DFT results

crystal & space group & system & functional & remark & result \\
\hline
AuPTe & Cm & uniaxially strained by +2.4% along [010] & WC & doubtful & mean Fermi velocity 6.587 10⁵ m/s \\
Ta$_2$MnIn & P4/mmm & - & M06-SX & doubtful & mean Fermi velocity 6.361 10⁵ m/s \\
ScWB$_2$ & Amm2 & - & v2-sregTM & doubtful & mean Fermi velocity 4.810 10⁵ m/s \\
BaZrN$_2$ & R$\bar{3}$m & +1.6% equibiaxial strain in (10$\bar{1}$0) & LDA & - & mean Fermi velocity 3.074 10⁵ m/s \\
ordered InAs$_{0.5}$P$_{0.5}$ & P4/mmm & - & BEEF-vdW & doubtful & mean Fermi velocity 6.063 10⁵ m/s \\
CaIn$_2$Sb & P4/mmm & - & HLE17 & doubtful & mean Fermi velocity 7.276 10⁵ m/s \\
ZrIr$_2$Co & P4/mmm & -1.2% equibiaxial strain in (100) & WC & - & mean Fermi velocity 3.873 10⁵ m/s \\
Ge3Sn & Fm-3m & - & LAK & doubtful & mean Fermi velocity 11.21 10⁵ m/s \\
ZnNiN & P4/mmm & - & PBEsol & - & mean Fermi velocity 2.912 10⁵ m/s; shear modulus (Hill average) 45.32 GPa; Young's modulus (Hill average) 124.8 GPa; elastic constant C11 197.7 GPa; elastic constant C12 113.6 GPa; elastic constant C13 115.5 GPa \\
Re3Ir & Pm-3m & - & r2SCAN & - & mean Fermi velocity 5.814 10⁵ m/s; shear modulus (Hill average) 218.7 GPa; Young's modulus (Hill average) 555.1 GPa; elastic constant C11 591.1 GPa; elastic constant C44 290.9 GPa; Poisson's ratio (Hill average) 0.269 \\
Ni$_3$Ga & I4/mmm & uniaxially strained by +0.75% along [110] & PBEsol & - & mean Fermi velocity 1.819 10⁵ m/s; energy relative to the unstrained cell 0.205 meV/atom; uniaxial stress, positive in tension 1.128 GPa \\
LuTl$_3$ & Pm$\bar{3}$m & - & LDA+SOC & - & mean Fermi velocity 6.541 10⁵ m/s \\